Calculated properties

a shorted capacitor of wurtzite AlN (0001) between WSi2(110) electrodes (8 cation planes thick, tetragonal WSi2 strained to fit the film, abrupt single-domain model, polarized from bottom to top, with one N vacancy in the outermost layer at the bottom interface, one per 75 Å², neutral cell, planes counted from the interface that the polarization points away from) was studied in r2SCAN+rVV10 (remark: not checked against measurements; an electrode reconstructed), where its defect-induced band-edge shift in cation plane 7 (referenced to E_F) equals -0.04 eV and its defect-induced band-edge shift in cation plane 8 (referenced to E_F) equals -0.01 eV.